{"compound": "monoclinic HfO2", "system": "Y_Hf–Al_Hf, charge -1, spin 1/2, about C1 symmetry, nucleus: O with 1 Al at 1.88 Å, 1 Hf at 2.14 Å and 1 Y at 2.53 Å, with the most spin", "method": "DD-PBE0 on HSE06 geometries", "remark": "this charge is never the stable one", "isotropic ¹⁷O hyperfine constant A_iso [MHz]": -54.4, "¹⁷O anisotropic HFCC A_aniso (A∥ = A_iso + 2A_aniso) [MHz]": -84.4, "nuclear quadrupole coupling constant of ¹⁷O [MHz]": -9.01, "integrated spin magnetization in the atom's Voronoi volume [electrons]": 0.535}